At the DFT-r2SCAN level, V5B2Si (space group I4/mcm) (+1% (001) biaxial strain) shows an average DOS within approximately ±0.4 eV of the Fermi level of 0.442 states/eV per atom, a total energy per atom referenced to zero strain of 3.674 meV per atom and a mean in-plane stress σ_∥ (positive = tensile) of 5.236 GPa.
At the DFT-PBE level, MgCuW2O8 (space group P2) shows a mass per unit volume of 7.161 g cm⁻³, a nearest-neighbor distance averaged over all atoms of 1.890 Å, a unit-cell parameter a of 4.712 Å, a unit cell dimension b of 5.797 Å, a cell parameter along the c axis of 4.956 Å and a conventional unit-cell parameter β of 91.50 deg.
At the DFT-PBE level, FeCoPtNi (space group Pmmm) shows a unit-cell parameter a of 3.644 Å, a unit cell dimension b of 3.662 Å, a cell parameter along the c axis of 3.735 Å, a mass per unit volume of 12.28 g cm⁻³, a nearest-neighbor distance averaged over all atoms of 2.583 Å and a shortest Ni–neighbor distance in the first coordination shell of 2.583 Å.
According to GFN1-xTB (tight binding), Ga5AlP6 (space group C222) (+1.2% (001) biaxial strain) has a volume per atom of 23 Å³/atom.
According to DFT-PBEsol, Al (space group Fm-3m) has an average DOS within approximately ±0.2 eV of the Fermi level of 0.387 states/eV per atom and a mean carrier speed at the Fermi energy of 14.93 10⁵ m/s.
According to DFT-PBE, TaP (space group P-6m2) (-1.2% biaxial strain in the (0001) plane) has a minimum optical phonon frequency ω_min at the Γ point (imaginary modes negative) of 333.9 1/cm.
At the PET-OMat-S (machine-learned potential) level, M'-YTaO4 (ε_biax = -3.6% in the (001) plane, all other strains zero) shows a total energy per atom referenced to zero strain of 33.98 meV per atom and a mean in-plane stress σ_∥ (positive = tensile) of -13.43 GPa.
According to LDA (VWN), HfTi3Si8 (space group Imm2) (sheared by +4.5% between the [001] and [010] axes) has an average DOS within approximately ±0.4 eV of the Fermi level of 0.300 states/eV per atom.
At the DFT-PBEsol level, CdZnSn2O6 (space group R3) shows a volume per atom of 12 Å³/atom.
According to DFT-PBE, Co2OS (space group P-6m2) has a volume per atom of 10 Å³/atom.
At the DFT-PBEsol level, ZrTiPd2Si4 (space group Pm) (-2% (100) biaxial strain) shows a calculated E_gap of 0.0 eV.
At the DFT-PBE level, TiVSi2 (space group Pmmm) shows an isotropic aggregate V_S of 3.501 km/s and a Debye temperature from elastic constants of 487.2 K.
According to DFT-PBEsol, CoPtNi2 (space group P2/m) has an average DOS within approximately ±0.2 eV of the Fermi level of 1.319 states/eV per atom, a mean carrier speed at the Fermi energy of 2.569 10⁵ m/s, a spin polarisation in the vicinity of the Fermi level of -68.81 %, a maximum local spin moment of 1.706 Bohr magnetons, a Drude plasma energy ħω_p averaged over directions of 5.945 eV and a directionally averaged resistivity–mean free path product of 5.837 10⁻¹⁶ Ω m².
According to DFT-PBE, AlNi (space group R-3m) (remark: without LO-TO splitting) has a highest optical phonon frequency at Γ of 340 1/cm.
At the PET-OMAD-S+D3(BJ) (machine-learned potential) level, Ga2AlAs3 (space group Imm2) (+2% (001) biaxial strain) (remark: without LO-TO splitting) shows a highest optical phonon frequency at Γ of 350 1/cm.
At the DFT-PBE level, MgHgS2 (space group R3m) shows a C13 of 35.01 GPa, a C33 of 84.74 GPa, a C44 of 14.98 GPa, a polycrystalline Poisson's ratio ν (Hill average) of 0.352, a polycrystalline P-wave velocity of 3.970 km/s and an isotropic aggregate V_S of 1.897 km/s.